Calculated properties

Calculations on a 2D slab of ordered Sn₂.₅Ge₂.₅H₂ with DFT (PBE) yield a calculated E_g (direct) of 0.331 eV.